## InGaZnO₄ in a low-density amorphous state at 5.24 g/cm³, O atom (bonded to 1 In, 2 Ga and 1 Zn; 2.57 Å from the defect) at an O vacancy (charge +2; the missing O was bonded to 1 In, 1 Ga and 2 Zn; nearest metals In at 2.3 Å, Zn at 2.4 Å, Zn at 2.5 Å, Ga at 2.8 Å and Zn at 3.4 Å)
r2SCAN results
remark: such values missed their lab check; a learned potential made the glass
¹⁷O QCC (C_Q): 4.24 MHz
η (EFG): 0.31